Computed values

[r2SCAN] Ba2FeWO6 in #225: magnetic moment per atom = 0.40 Bohr magnetons per atom
[HSE06 with spin-orbit coupling where it matters, at 300 K] CdAlSbS in Pmn21: m*_DOS,e (HSE06) = 0.15 m₀